Relaxed structures from a DFT study of an O vacancy near the interface of orthorhombic HfO2(100) on amorphous SiO2

They can include metastable forms and reference structures, such as a clean host or a free molecule. Learned potentials proposed many of the starting structures, and made any amorphous part.

A periodic cell (Hf50O173Si37), relaxed in r2SCAN:
260
Lattice="11.2608 0 0 0.0512 11.2991 0 0 0 25.829" pbc="T T T"
O 6.666 1.053 0.138
O 9.62 7.969 0.055
O 11.162 10.198 0.082
O 9.239 1.841 0.233
O 2.83 5.997 0.206
O 4.914 7.602 0.244
O 7.216 8.806 0.278
O 4.837 4.115 0.422
O 0.303 6.743 0.352
O 2.457 10.916 0.446
Hf 9.042 4.084 0.929
Hf 1.053 4.927 0.939
Hf 2.395 1.839 0.951
Hf 3.552 9.284 1.124
Hf 11.241 8.553 1.233
Hf 6.797 10.663 1.245
Hf 4.604 5.838 1.308
Hf 10.402 0.604 1.44
Hf 5.868 2.765 1.351
Hf 8.181 7.365 1.439
O 4.211 1.579 1.785
O 10.836 3.646 1.822
O 8.743 10.684 1.752
O 6.537 6.167 1.889
O 1.848 8.409 1.913
O 7.662 3.303 2.401
O 2.004 3.403 2.415
O 5.314 10.042 2.397
O 0.944 1.084 2.46
O 8.853 5.568 2.58
O 9.881 7.887 2.594
O 6.46 1.001 2.72
O 3.231 5.565 2.707
O 4.146 7.878 2.674
O 10.983 10.188 2.698
O 5.288 3.971 3.036
O 0.717 6.088 2.959
O 7.473 8.617 3.014
O 9.754 1.607 3.116
O 3.02 10.655 3.055
Hf 4.595 0.507 3.612
Hf 0.26 2.833 3.608
Hf 2.412 7.289 3.634
Hf 7.026 5.087 3.65
Hf 9.235 9.653 3.735
Hf 7.91 1.802 4.018
Hf 3.42 4.053 4.038
Hf 10.265 6.266 4.029
Hf 5.63 8.551 3.981
Hf 1.258 10.835 3.992
O 3.471 1.954 4.456
O 10.292 4.203 4.516
O 5.801 6.489 4.493
O 1.239 8.741 4.517
O 8.057 11.051 4.53
O 0.499 1.289 5.028
O 5.044 10.314 5.026
O 7.267 3.552 5.054
O 2.731 5.807 5.145
O 9.526 8.076 5.075
O 1.664 3.538 5.216
O 8.433 5.801 5.212
O 6.143 1.295 5.304
O 3.923 8.048 5.265
O 10.672 10.339 5.271
O 4.65 4.246 5.732
O 0.159 6.503 5.745
O 6.917 8.786 5.703
O 2.444 11.041 5.737
O 9.114 2.013 5.766
Hf 2.292 1.796 6.278
Hf 9.071 4.07 6.29
Hf 4.559 6.327 6.29
Hf 0.072 8.603 6.278
Hf 6.829 10.857 6.28
Hf 10.322 0.635 6.617
Hf 8.097 7.401 6.602
Hf 3.639 9.644 6.621
Hf 5.84 2.87 6.662
Hf 1.36 5.118 6.668
O 6.406 6.204 7.118
O 1.91 8.517 7.146
O 4.115 1.727 7.173
O 10.897 3.95 7.164
O 8.646 10.776 7.161
O 0.836 1.139 7.605
O 5.403 10.204 7.65
O 7.618 3.431 7.712
O 3.154 5.642 7.708
O 9.877 7.935 7.662
O 8.765 5.67 7.837
O 11 10.181 7.833
O 6.506 1.163 7.939
O 1.989 3.384 7.914
O 4.268 7.946 7.86
O 7.518 8.518 8.343
O 9.742 1.74 8.428
O 5.25 3.945 8.426
O 0.772 6.237 8.368
O 3.068 10.775 8.379
Hf 4.734 0.643 8.941
Hf 0.185 2.894 8.941
Hf 6.946 5.206 8.906
Hf 2.496 7.418 8.887
Hf 9.194 9.712 8.888
Hf 10.177 6.426 9.207
Hf 1.222 10.804 9.157
Hf 7.911 1.922 9.336
Hf 3.419 4.059 9.326
Hf 5.706 8.668 9.287
O 5.688 6.571 9.683
O 1.224 8.757 9.687
O 10.279 4.345 9.822
O 3.509 1.975 9.923
O 8.172 11.205 9.884
O 0.609 1.245 10.127
O 5.13 10.423 10.236
O 2.733 5.841 10.27
O 9.587 8.176 10.272
O 7.284 3.708 10.399
O 8.397 5.978 10.405
O 10.667 10.379 10.384
O 3.887 8.165 10.521
O 6.144 1.459 10.586
O 1.597 3.568 10.594
O 11.271 6.574 11.04
O 7.002 8.914 10.955
O 9.136 2.201 11.15
O 4.628 4.295 11.051
O 2.281 10.868 11.103
Hf 4.492 6.391 11.442
Hf 2.192 1.619 11.461
Hf 9.022 4.277 11.49
Hf 0.136 8.682 11.498
Hf 6.775 10.922 11.601
Hf 10.052 0.451 11.733
Hf 1.266 5.315 11.868
Hf 8.286 7.57 11.908
Hf 5.909 3.05 12.076
O 6.405 6.368 12.156
Hf 3.394 9.493 12.199
O 1.85 8.258 12.317
O 10.835 4.032 12.529
O 8.493 11.046 12.524
O 0.366 1.538 12.667
O 3.576 1.152 12.837
O 3.047 5.863 12.843
O 8.797 5.804 12.988
O 9.978 8.178 12.996
O 11.014 10.324 12.99
O 5.201 10.379 12.971
O 6.163 1.284 13.112
O 1.937 3.423 13.199
O 7.479 3.804 13.166
O 4.649 7.755 13.151
Si 0.344 2.95 13.429
O 7.311 8.285 13.545
O 4.616 3.527 13.603
Si 6.126 7.234 13.574
Si 4.829 0.526 13.653
O 0.84 5.966 13.784
Si 7.822 5.128 14.128
O 2.817 9.995 14.07
Si 10.396 9.312 14.163
Si 3.202 3.665 14.312
Si 2.318 6.261 14.327
O 6.503 6.001 14.608
O 11.12 2.773 14.915
O 0.477 8.966 15.027
O 2.917 4.996 15.177
O 2.633 7.584 15.19
Si 2.072 9.122 15.188
O 9.246 9.66 15.207
O 4.71 0.635 15.287
O 2.809 2.422 15.309
O 8.693 4.834 15.446
Si 4.02 1.806 16.141
O 0.914 0.607 16.157
O 9.302 7.316 16.229
Si 11.179 1.884 16.258
O 4.913 3.086 16.495
O 9.642 1.499 16.586
Si 9.295 5.79 16.647
O 2.422 9.871 16.664
Si 9.153 8.965 16.812
O 10.708 5.097 17.108
O 7.393 2.914 17.154
O 7.401 8.981 17.237
Si 1.938 11.266 17.269
O 0.576 2.779 17.421
O 3.332 1.125 17.587
Si 8.65 2.084 17.737
Si 5.962 3.403 17.687
O 8.449 5.526 17.994
Si 10.919 3.894 18.167
O 5.964 4.928 18.203
O 7.946 0.91 18.576
O 9.567 3.096 18.618
O 1.312 0.113 18.74
O 5.368 2.387 18.82
Si 6.913 8.814 18.757
Si 7.206 5.727 18.955
Si 4.007 1.652 19.216
O 5.318 8.993 19.181
O 7.093 7.282 19.263
O 0.464 4.298 19.473
O 1.21 6.829 19.704
O 10.088 11.263 19.655
O 7.731 9.845 19.753
Si 8.485 11.264 19.792
O 0.499 9.305 19.9
Si 0.344 10.886 19.906
O 4.342 0.297 19.97
O 3.132 2.575 20.212
O 7.415 4.997 20.38
Si 1.105 5.389 20.425
O 2.989 8.663 20.437
Si 1.447 8.193 20.535
Si 4.601 8.684 20.604
O 2.614 5.014 20.841
O 5.057 4.1 21.071
O 8.1 0.727 21.186
O 0.764 0.299 21.263
Si 3.511 3.781 21.313
O 5.094 7.334 21.356
Si 4.561 0.084 21.592
Si 6.529 4.479 21.617
O 4.981 9.834 21.698
O 0.194 5.486 21.754
O 7.26 3.142 22.136
O 0.914 7.98 22.057
O 5.71 1.032 22.201
O 3.183 0.44 22.299
Si 7.25 1.54 22.268
Si 1.608 0.588 22.586
O 6.361 5.595 22.785
O 3.31 3.556 22.91
Si 0.392 6.658 22.852
Si 5.405 6.905 22.89
O 1.31 2.07 23.163
O 7.953 1.289 23.716
O 4.042 6.612 23.688
O 10.288 6.784 23.694
O 6.16 8.084 23.743
O 1.273 10.799 23.722
O 1.566 6.284 23.873
Si 2.466 2.799 24.086
Si 2.795 6.951 24.696
O 3.29 1.714 24.933
Si 7.858 1.87 25.202
O 2.648 8.481 25.183
Si 5.85 8.615 25.228
Si 10.104 6.426 25.276
Si 1.157 11.029 25.295
O 1.85 3.569 25.435
O 10.602 4.769 25.49
O 7.397 3.381 25.571
O 5.185 10.051 25.592
O 0.584 1.208 25.772
O 8.562 5.873 25.815

A periodic cell (Hf50O173Si37, charge +1, net moment 1 μB), relaxed in r2SCAN:
260
Lattice="11.2608 0 0 0.0512 11.2991 0 0 0 25.829" pbc="T T T"
O 9.631 7.976 0.017
O 11.161 10.217 0.035
O 6.695 1.076 0.137
O 2.852 6.013 0.156
O 4.924 7.637 0.215
O 9.262 1.901 0.295
O 0.33 6.764 0.318
O 7.226 8.839 0.269
O 4.837 4.13 0.422
O 2.446 10.921 0.406
Hf 2.398 1.841 0.942
Hf 9.063 4.112 0.953
Hf 1.077 4.955 0.952
Hf 3.545 9.298 1.098
Hf 11.246 8.573 1.192
Hf 4.607 5.869 1.279
Hf 6.802 10.688 1.251
Hf 10.42 0.611 1.434
Hf 5.87 2.788 1.355
Hf 8.185 7.38 1.411
O 8.752 10.699 1.748
O 4.218 1.585 1.776
O 10.858 3.682 1.839
O 6.543 6.177 1.873
O 1.85 8.414 1.889
O 0.949 1.09 2.447
O 7.668 3.315 2.417
O 2.015 3.395 2.427
O 5.317 10.049 2.397
O 8.853 5.585 2.577
O 4.152 7.878 2.65
O 9.888 7.899 2.56
O 6.463 1.011 2.721
O 3.216 5.565 2.66
O 10.996 10.19 2.674
O 0.718 6.103 2.944
O 5.289 3.978 3.039
O 7.478 8.622 3.005
O 3.02 10.662 3.03
O 9.765 1.613 3.118
Hf 4.595 0.509 3.6
Hf 0.263 2.839 3.607
Hf 7.028 5.093 3.64
Hf 2.415 7.295 3.61
Hf 9.239 9.659 3.71
Hf 7.918 1.808 4.013
Hf 3.419 4.056 4.011
Hf 10.265 6.277 4.013
Hf 5.632 8.555 3.963
Hf 1.261 10.836 3.976
O 3.478 1.956 4.456
O 10.296 4.215 4.516
O 5.797 6.492 4.481
O 1.242 8.743 4.5
O 8.062 11.05 4.529
O 0.506 1.285 5.018
O 5.044 10.316 5.02
O 7.268 3.556 5.053
O 2.734 5.804 5.114
O 9.527 8.077 5.054
O 1.667 3.535 5.213
O 8.43 5.808 5.204
O 3.922 8.05 5.248
O 6.148 1.295 5.306
O 10.671 10.34 5.252
O 4.648 4.244 5.725
O 0.164 6.505 5.732
O 6.912 8.786 5.698
O 2.449 11.038 5.726
O 9.119 2.017 5.762
Hf 2.297 1.793 6.264
Hf 9.069 4.073 6.277
Hf 4.555 6.321 6.265
Hf 0.074 8.599 6.254
Hf 6.825 10.854 6.269
Hf 10.323 0.63 6.596
Hf 5.836 2.869 6.649
Hf 1.357 5.112 6.646
Hf 8.088 7.4 6.584
Hf 3.64 9.639 6.605
O 6.398 6.203 7.11
O 1.912 8.512 7.13
O 4.113 1.727 7.184
O 10.895 3.948 7.161
O 8.639 10.782 7.167
O 0.832 1.132 7.586
O 9.867 7.933 7.641
O 7.612 3.425 7.706
O 3.147 5.636 7.683
O 5.4 10.2 7.653
O 8.753 5.664 7.824
O 11.001 10.171 7.806
O 6.503 1.151 7.949
O 1.988 3.374 7.914
O 4.269 7.941 7.851
O 9.74 1.732 8.428
O 5.243 3.939 8.422
O 0.766 6.231 8.351
O 7.506 8.521 8.35
O 3.072 10.771 8.373
Hf 4.726 0.635 8.938
Hf 0.183 2.878 8.925
Hf 6.927 5.201 8.889
Hf 2.5 7.397 8.856
Hf 9.197 9.704 8.862
Hf 1.22 10.796 9.126
Hf 10.17 6.409 9.171
Hf 7.901 1.921 9.322
Hf 3.418 4.03 9.323
Hf 5.688 8.668 9.28
O 5.678 6.573 9.683
O 1.222 8.734 9.655
O 10.276 4.336 9.815
O 8.23 11.21 9.948
O 3.517 1.954 9.965
O 0.623 1.226 10.099
O 2.728 5.818 10.244
O 9.567 8.152 10.244
O 10.674 10.347 10.344
O 5.122 10.424 10.259
O 7.273 3.704 10.389
O 8.381 5.967 10.387
O 3.869 8.163 10.527
O 6.153 1.449 10.593
O 1.596 3.536 10.603
O 4.636 4.289 11.045
O 11.274 6.56 11.012
O 6.966 8.909 10.982
O 9.106 2.2 11.146
O 2.259 10.825 11.092
Hf 4.465 6.377 11.427
Hf 0.15 8.648 11.42
Hf 2.174 1.564 11.48
Hf 9.009 4.268 11.467
Hf 6.733 10.928 11.638
Hf 9.963 0.422 11.653
Hf 1.24 5.263 11.821
Hf 8.232 7.547 11.844
Hf 5.896 3.034 12.073
O 6.389 6.348 12.15
Hf 3.386 9.493 12.216
O 1.831 8.25 12.319
O 10.818 3.999 12.485
O 0.289 1.487 12.608
O 8.468 11.013 12.572
O 3.016 5.795 12.807
O 3.495 1.016 12.909
O 9.91 8.171 12.923
O 11.013 10.318 12.93
O 8.78 5.79 12.972
O 5.191 10.348 13.048
O 6.112 1.258 13.104
O 1.9 3.287 13.235
O 7.464 3.781 13.192
O 4.623 7.716 13.154
Si 0.286 2.889 13.381
O 4.551 3.414 13.571
Si 6.102 7.203 13.567
O 7.309 8.233 13.588
Si 4.802 0.507 13.736
O 0.804 5.857 13.757
Si 10.376 9.293 14.01
Si 7.805 5.124 14.11
O 2.775 9.888 14.124
Si 2.289 6.108 14.29
Si 3.168 3.504 14.352
O 6.477 5.971 14.61
O 10.979 2.725 14.845
O 0.359 8.799 14.916
Si 1.973 8.923 15.097
O 9.235 9.677 15.141
O 2.889 4.874 15.157
O 2.575 7.429 15.159
O 4.762 0.67 15.367
O 2.833 2.33 15.431
O 8.701 4.942 15.449
O 0.471 0.365 15.926
Si 11.021 1.815 16.164
Si 4.09 1.826 16.312
O 9.452 7.338 16.37
O 5.013 3.167 16.475
Si 9.013 8.873 16.517
O 9.493 1.518 16.589
Si 9.377 5.73 16.688
O 2.016 9.564 16.651
O 10.788 5.027 17.052
Si 0.914 10.618 17.076
O 7.464 3.104 17.206
O 0.547 2.639 17.302
O 7.648 9.147 17.35
Si 6.004 3.6 17.673
O 3.66 1.383 17.822
Si 8.628 2.178 17.793
Si 11.034 3.811 18.115
O 6.06 5.172 18.089
O 8.596 5.588 18.074
O 0.957 0.023 18.5
O 7.927 0.999 18.633
O 9.663 3.098 18.648
Si 6.969 8.906 18.866
O 5.547 2.761 18.975
Si 7.29 5.809 18.966
O 7.268 7.386 19.244
O 5.367 9.032 19.152
Si 4.248 1.854 19.285
O 0.645 4.277 19.356
O 1.231 6.855 19.654
O 7.72 9.956 19.831
O 10.013 11.229 19.779
Si 8.378 0.103 19.895
O 0.486 9.317 19.93
Si 0.297 10.902 19.921
O 4.729 0.543 20.075
O 3.277 2.658 20.323
O 7.438 5.068 20.381
Si 1.143 5.402 20.372
O 3.007 8.711 20.393
Si 1.474 8.2 20.524
Si 4.614 8.76 20.594
O 2.625 5.092 20.895
O 0.873 0.389 21.154
O 8.05 0.873 21.248
O 5.07 4.329 21.165
O 5.145 7.415 21.321
Si 3.555 3.887 21.389
Si 4.67 0.184 21.66
Si 6.566 4.606 21.661
O 0.166 5.497 21.659
O 5.011 9.905 21.669
O 0.954 7.958 22.038
O 7.232 3.248 22.205
O 3.225 0.473 22.259
Si 7.252 1.655 22.392
Si 1.661 0.656 22.539
O 5.756 1.05 22.481
O 6.475 5.756 22.8
Si 0.406 6.623 22.81
Si 5.439 7.005 22.872
O 3.356 3.648 22.983
O 1.358 2.136 23.115
O 4.064 6.672 23.632
O 10.311 6.754 23.663
O 6.152 8.209 23.717
O 1.265 10.869 23.659
O 8.08 1.401 23.759
O 1.593 6.249 23.817
Si 2.488 2.84 24.099
Si 2.802 6.962 24.645
O 3.286 1.718 24.921
O 2.642 8.49 25.143
Si 5.855 8.673 25.223
Si 1.151 11.058 25.245
Si 7.894 1.92 25.254
Si 10.124 6.428 25.257
O 1.863 3.577 25.459
O 10.623 4.779 25.502
O 7.401 3.42 25.608
O 5.185 10.099 25.607
O 0.582 1.229 25.751
O 8.58 5.884 25.805

A periodic cell (Hf50O173Si37, charge +1, net moment 1 μB), relaxed in r2SCAN:
260
Lattice="11.2608 0 0 0.0512 11.2991 0 0 0 25.829" pbc="T T T"
O 9.631 7.965 0.02
O 11.163 10.213 0.04
O 6.699 1.069 0.111
O 2.851 6.003 0.153
O 4.923 7.632 0.225
O 9.258 1.881 0.265
O 0.327 6.751 0.324
O 7.226 8.822 0.275
O 4.841 4.12 0.421
O 2.454 10.911 0.396
Hf 2.408 1.833 0.932
Hf 9.066 4.094 0.943
Hf 1.077 4.943 0.941
Hf 3.548 9.28 1.077
Hf 11.248 8.564 1.187
Hf 6.803 10.684 1.225
Hf 5.882 2.774 1.341
Hf 4.607 5.858 1.268
Hf 10.42 0.602 1.423
Hf 8.19 7.368 1.414
O 8.752 10.681 1.744
O 4.228 1.575 1.772
O 10.86 3.668 1.837
O 6.541 6.167 1.876
O 1.853 8.406 1.89
O 0.951 1.08 2.446
O 7.673 3.306 2.41
O 2.022 3.386 2.433
O 5.332 10.04 2.388
O 8.856 5.574 2.584
O 9.896 7.888 2.561
O 6.475 1.002 2.707
O 3.228 5.559 2.662
O 4.153 7.878 2.663
O 11 10.181 2.675
O 5.297 3.961 3.041
O 0.726 6.095 2.954
O 7.487 8.594 3.022
O 3.028 10.659 3.03
O 9.768 1.604 3.11
Hf 4.605 0.498 3.587
Hf 0.271 2.828 3.598
Hf 7.029 5.084 3.634
Hf 2.415 7.285 3.604
Hf 9.243 9.648 3.705
Hf 7.923 1.798 4.002
Hf 3.427 4.044 4.003
Hf 10.27 6.268 4.012
Hf 5.638 8.546 3.962
Hf 1.269 10.829 3.967
O 3.49 1.945 4.457
O 10.303 4.206 4.515
O 5.804 6.481 4.492
O 1.26 8.735 4.51
O 8.068 11.041 4.527
O 0.517 1.275 5.013
O 7.278 3.546 5.045
O 5.054 10.307 5.014
O 2.746 5.797 5.117
O 9.537 8.066 5.055
O 1.677 3.528 5.217
O 8.433 5.8 5.216
O 10.678 10.328 5.25
O 6.152 1.288 5.298
O 3.939 8.042 5.28
O 4.656 4.239 5.728
O 0.176 6.496 5.741
O 6.923 8.778 5.712
O 2.459 11.028 5.732
O 9.131 2.009 5.754
Hf 0.086 8.591 6.25
Hf 2.31 1.783 6.258
Hf 9.08 4.06 6.27
Hf 4.561 6.31 6.266
Hf 6.828 10.846 6.263
Hf 10.337 0.622 6.582
Hf 5.841 2.857 6.637
Hf 1.379 5.104 6.642
Hf 8.098 7.391 6.585
Hf 3.648 9.635 6.615
O 6.39 6.218 7.138
O 4.122 1.716 7.188
O 10.912 3.954 7.16
O 1.92 8.511 7.155
O 8.644 10.777 7.167
O 0.841 1.129 7.575
O 9.873 7.918 7.632
O 5.402 10.197 7.644
O 7.61 3.415 7.685
O 3.159 5.644 7.703
O 8.748 5.651 7.829
O 11.008 10.162 7.803
O 6.512 1.14 7.938
O 2.018 3.373 7.921
O 4.279 7.949 7.914
O 9.758 1.724 8.411
O 5.238 3.94 8.423
O 0.791 6.219 8.367
O 7.513 8.522 8.387
O 3.079 10.775 8.396
Hf 4.737 0.638 8.934
Hf 0.209 2.864 8.911
Hf 6.909 5.183 8.883
Hf 2.505 7.401 8.887
Hf 9.206 9.707 8.852
Hf 10.197 6.374 9.14
Hf 1.223 10.769 9.132
Hf 7.923 1.903 9.295
Hf 5.699 8.66 9.307
Hf 3.422 4.06 9.351
O 1.204 8.71 9.683
O 10.284 4.312 9.796
O 5.744 6.588 9.78
O 3.572 1.977 10.029
O 8.244 11.196 9.959
O 0.662 1.219 10.077
O 9.571 8.117 10.202
O 5.186 10.424 10.231
O 7.292 3.674 10.345
O 2.749 5.848 10.281
O 8.39 5.924 10.375
O 10.668 10.328 10.354
O 6.168 1.441 10.566
O 1.612 3.542 10.594
O 3.912 8.189 10.623
O 11.216 6.532 11.042
O 9.125 2.171 11.116
O 4.703 4.375 11.053
O 7.029 8.922 11.107
O 2.217 10.798 11.094
Hf 9.024 4.207 11.446
Hf 2.165 1.546 11.488
Hf 4.473 6.431 11.518
Hf 0.118 8.624 11.451
Hf 6.724 10.939 11.643
Hf 9.939 0.386 11.674
Hf 8.272 7.459 11.72
Hf 1.228 5.251 11.836
Hf 5.853 2.98 12.01
O 6.434 6.678 12.302
O 1.8 8.209 12.307
Hf 3.298 9.534 12.316
O 10.81 3.961 12.469
O 0.275 1.45 12.586
O 8.433 11.056 12.611
O 2.989 5.783 12.822
O 3.442 0.833 12.907
O 9.752 8.171 12.933
O 10.95 10.254 12.947
O 8.703 5.747 12.962
O 6.048 1.213 13.076
O 7.435 3.695 13.087
O 5.205 10.267 13.067
O 1.88 3.241 13.214
Si 0.263 2.845 13.381
O 4.535 7.638 13.369
O 4.486 3.324 13.492
Si 4.779 0.43 13.748
O 0.78 5.805 13.762
Si 5.994 7.164 13.834
Si 7.757 4.984 14.069
Si 10.281 9.266 14.065
O 2.675 9.823 14.175
Si 3.144 3.458 14.342
Si 2.256 6.087 14.321
O 6.975 8.258 14.51
O 6.392 5.752 14.585
O 10.931 2.689 14.821
O 0.266 8.735 14.927
O 2.89 4.834 15.142
O 9.075 9.627 15.1
O 2.467 7.39 15.228
Si 1.869 8.9 15.211
O 4.733 0.607 15.367
O 2.801 2.27 15.392
O 8.65 4.722 15.377
Si 8.033 8.55 15.747
O 0.516 0.419 15.991
O 8.95 7.234 16.03
Si 11.028 1.828 16.189
Si 4.038 1.765 16.303
O 4.962 3.111 16.416
O 9.491 1.556 16.622
Si 9.204 5.714 16.551
O 1.954 9.589 16.694
O 10.684 5.178 16.952
O 7.183 9.035 17.049
O 0.519 2.792 17.241
O 7.402 3.115 17.17
Si 0.752 10.58 17.174
Si 5.932 3.584 17.622
O 3.619 1.349 17.812
Si 8.61 2.258 17.785
Si 10.979 3.966 18.021
O 5.942 5.165 18.004
O 8.469 5.592 17.961
O 1.012 0.113 18.556
O 9.627 3.24 18.585
O 7.894 1.14 18.682
Si 6.807 8.906 18.655
O 5.465 2.776 18.936
Si 7.175 5.828 18.862
O 7.126 7.404 19.101
O 5.255 9.071 19.144
O 0.602 4.452 19.248
Si 4.189 1.847 19.271
O 7.706 9.956 19.486
O 1.261 6.964 19.688
Si 8.331 0.083 19.81
O 9.973 11.284 19.764
Si 0.272 10.991 19.913
O 0.454 9.404 20.02
O 4.707 0.565 20.084
O 3.209 2.648 20.307
O 7.351 5.105 20.284
Si 1.132 5.486 20.332
O 2.983 8.81 20.514
Si 1.452 8.295 20.586
Si 4.597 8.808 20.622
O 2.595 5.097 20.861
O 5.029 4.293 21.141
O 0.776 0.479 21.191
O 7.9 0.669 21.243
O 5.126 7.443 21.324
Si 3.506 3.881 21.359
Si 6.54 4.58 21.575
O 0.156 5.541 21.628
Si 4.644 0.211 21.668
O 5.058 9.945 21.689
O 7.256 3.209 22.037
O 0.93 7.997 22.094
O 3.179 0.46 22.243
Si 7.212 1.626 22.328
Si 1.619 0.669 22.537
O 5.684 1.122 22.508
O 6.456 5.711 22.743
Si 0.394 6.634 22.805
Si 5.439 6.976 22.85
O 3.318 3.66 22.963
O 1.337 2.135 23.159
O 4.071 6.651 23.636
O 8.057 1.437 23.706
O 10.3 6.735 23.669
O 6.172 8.153 23.723
O 1.25 10.864 23.659
O 1.581 6.236 23.815
Si 2.488 2.843 24.094
Si 2.799 6.944 24.631
O 3.302 1.731 24.922
O 2.643 8.471 25.143
Si 7.892 1.917 25.213
Si 5.863 8.648 25.213
Si 1.153 11.051 25.239
Si 10.123 6.416 25.257
O 1.869 3.571 25.469
O 10.624 4.766 25.502
O 7.404 3.414 25.601
O 5.195 10.08 25.588
O 0.588 1.221 25.758
O 8.582 5.871 25.814
